Task: estimate the r²SCAN+rVV10 result for the (011) facet of Ba2Bi3 (space group Immm, orthorhombic).
Answer: surface energy 0.48 J/m²

Q: What does r²SCAN give for the (110) facet of ordered CaHg0.5Zn0.5S2 (space group I-4, tetragonal)?
A: The surface energy is 0.56 J/m².

Q: What does r²SCAN give for the (10-10) facet of Fe3InGe2 (space group P6/mmm, hexagonal)?
A: The surface energy is 1.39 J/m².

Task: estimate the r²SCAN result for the (201) facet of MnCo3Ge2 (space group Pmma, orthorhombic).
Answer: surface energy 1.32 J/m²

Task: estimate the r²SCAN result for the (011) surface of Nb2CuSi2 (space group Immm).
Answer: surface energy 1.98 J/m²

Task: estimate the r²SCAN result for the (20-1) facet of Sc8Se3S4 (space group C2/m, monoclinic).
Answer: surface energy 0.63 J/m²

Q: What does r²SCAN give for the (011) facet of BaMg10Ag2 (space group Fmmm, orthorhombic)?
A: The surface energy is 0.75 J/m².

Task: estimate the r²SCAN result for the (100) facet of NaInSi2O6 pyroxene.
Answer: surface energy 1.17 J/m²